Pb6S5Se (space group C2/m); PET-OMat-S (machine-learned potential); bulk modulus: 49 GPa
Mn$_3$NiF$_8$ (space group P2/m); r2SCAN; largest spin moment on one atom: 4.600 μB
chalcopyrite magnesium silicon nitride (space group I-42d), (110) surface plane, t$_{film}$ = 4.9 Å; LDA; ionization potential: 5.1 eV
2H-tantalum disulphide, free-standing 2D crystal, 3 layers thick; PBE+D3(BJ); cleavage energy: 0.6 J/m²
GeSiCSn (space group R3m); LDA; density of states within about 0.4 eV of the Fermi level: 0.058 states/eV per atom
PtPdSi$_2$ (space group Pmn2$_1$), (100) surface plane, t$_{film}$ = 3.6 Å; r2SCAN (remark: doubtful: it includes the strain energy of another functional's geometry); surface energy: 1.3 J/m²
HfTiNbN$_3$ (space group Imm2), (010) surface plane, t$_{film}$ = 6.5 Å; r2SCAN; density of states within about 0.2 eV of the Fermi level: 0.293 states/eV per atom
Si$_2$CN$_4$ (space group Aea2); PBEsol; theoretical smallest direct gap: 4.301 eV